Simulation summary

We ran PET-OMat-S+D3(BJ) (machine-learned potential) on the As_S defect in potassium hydrogen sulfide [Cmcm] (sublattice concentration 1/8) and found that its substitution energy is 2.90 eV.

We ran r2SCAN on the Sb_Se defect in zinc selenide [P42/mnm] (sublattice concentration 1/16) and found that its substitution energy is 2.81 eV.